Calculated properties

| compound | space group | method | remark | electron effective mass [electron masses] |
|---|---|---|---|---|
| magnesium gallium selenide (MgGa2Se4) | No. 82 | r2SCAN+D3(BJ) | - | 0.21 |
| ordered Rb0.5Li0.5I | No. 71 | r2SCAN meta-GGA | - | 0.35 |
| PbHgS2 | P-3m1 | TASK | - | 0.26 |
| LaNaOSe | P4/nmm | MS1 | doubtful | 1.48 |